| compound | symmetry | system | functional | remark | result |
|---|---|---|---|---|---|
| Cu2BaO2 | I41/amd, no. 141 | H on the O site, H doping level: 25% | r2SCAN | - | lattice constant a 5.734 angstrom; c-axis length 10.06 angstrom; mean distance between the dopant and its 2 nearest neighbours 1.659 angstrom; change in average atomic volume 0.305 % |
| AlGa4AsSb4 | R3m, no. 160 | - | PET-MAD-S 1.6 (machine-learned potential) | - | C44 27.60 GPa; Poisson's ratio ν_H in the Hill approximation 0.252; empirically estimated Vickers hardness 4.683 GPa |
| Cu2AgRu | - | slab cut parallel to the (11-20) plane, ~8 Å thick, outermost Ag replaced by Rh | HISS | - | E_vac − E_F 4.48 eV |
| Zr5Sc4 | I4/mmm, no. 139 | - | LDA | - | DOS within ~0.2 eV of E_F 1.424 states/eV per atom |
| Sn4AgSb5 (100) surface | I4/mmm, no. 139 | 8.5 Å slab | r2SCAN | - | surface energy σ 0.27 J/m² |
| VTi3 | Cmcm, no. 63 | - | WC | - | DOS within ~0.2 eV of E_F 1.278 states/eV per atom |
| CrZrCN | R3m | (11-20) surface, 6.3 Å film | LDA | not the ground state | net magnetic moment μ 0.22 μB/atom |
| Zr2Hf3CN4 | I4/mmm, no. 139 | - | PBEsol | - | lowest optical-branch frequency at the BZ center (negative for an imaginary mode) 91.61 cm^-1 |
| In11Sr3 | C2/m, no. 12 | K on the Sr site (12-fold site), sublattice concentration 1/6 | PBEsol | - | lattice constant a 12.18 angstrom; b lattice parameter 14.29 angstrom; c-axis length 4.865 angstrom; mean distance between the dopant and its 12 nearest neighbours 3.657 angstrom; change in average atomic volume 0.732 % |
| Ca3FeN3 | Cmcm | (001) surface, 9.9 Å film | HSE06 | - | largest on-site spin moment 2.418 μB |
| NbFe2Te3 | P21/m | - | HSE06 | - | theoretical E_g 0.00 eV |
| Au2Cs3Br | P4/mmm, no. 123 | - | vdW-DF2 | - | average electron effective mass 0.33 m_0 |
| LiNbO3-type zinc metagermanate | - | Rh on the Ge site, Rh doping level: 12.5% | r2SCAN | - | net μ_spin per cell 1 μB; largest on-site spin moment 0.544 μB |
| CuTaTi | P4/nmm, no. 129 | - | WC | doubtful: it includes the strain energy of another functional's geometry | enthalpy of formation -0.08 eV per atom |
| CrPt7 | Fm-3m | Fe substituting for Cr, 1 in 4 | PBEsol | - | DOS within ~0.4 eV of E_F 1.319 states/eV per atom; spin polarisation near the Fermi level 15.45 %; net μ_spin per cell 15.12 μB; largest on-site spin moment 3.291 μB |
| Bi3TaLi12O16 | R3m, no. 160 | - | SCAN | doubtful: it includes the strain energy of another functional's geometry | mixing energy relative to Li3BiO4 and Li3TaO4 in the I-43m structure -0.550 meV atom⁻¹ |
| Pb2SnSr3Ba3Ge3 | C2, no. 5 | - | optB86b-vdW | doubtful: it includes the strain energy of another functional's geometry | mixing energy relative to BaSrSnGe and BaSrPbGe in the Amm2 structure 0.209 meV atom⁻¹ |
| AlGaCu2Sc4 | R-3m, no. 166 | Pb on the Al site, sublattice concentration 1/4 | rev-vdW-DF2 | doubtful: it includes the strain energy of another functional's geometry | ΔE_sub 0.28 eV |
| AlPtCaBa | R3m, no. 160 | Sr on the Ba site, sublattice concentration 1/7 | r2SCAN | - | DOS within ~0.4 eV of E_F 0.847 states/eV per atom |
| MgAu6In | P-6m2 | neutral In interstitial, 24-atom cell | HSEsol | - | DOS within ~0.4 eV of E_F 0.209 states/eV per atom |
| Sr9YAg4Zn2 | Cm | middle pair | r2SCAN | - | DOS within ~0.4 eV of E_F 0.828 states/eV per atom |
| Rb2PoBr6 | I4/m, no. 87 | Te on the Br site (3-fold site), sublattice concentration 1/24 | DD-PBE0 | - | theoretical largest energy gap near the Fermi level 2.678 eV; theoretical E_gap (HOMO-LUMO) 2.678 eV; net μ_spin per cell 1 μB; largest on-site spin moment 0.615 μB |
| B8 aluminium phosphide | - | Ru on the Al site, sublattice concentration 1/18 | N12-SX | - | DOS within ~0.4 eV of E_F 0.135 states/eV per atom |
| Ca2SnO4 | Pbam | Ag substituting for Ca, 1 in 8 | HSE06 | - | theoretical E_gap (HOMO-LUMO) 2.038 eV; net μ_spin per cell 1 μB; largest on-site spin moment 0.472 μB |